Q: What does r2SCAN give for SrCaGeS4 (No. 11)?
A: The CBM effective mass is 0.90 m_0.

Task: estimate the r²SCAN+rVV10 result for RuOF2 (No. 71).
Answer: CBM effective mass 0.49 m_0

Q: What does r²SCAN+rVV10 give for Fr3Sn2Br7 (No. 139)?
A: The CBM effective mass is 0.26 m_0.

Task: estimate the r²SCAN+U result for La2CuCoO6 (No. 14).
Answer: CBM effective mass 1.40 m_0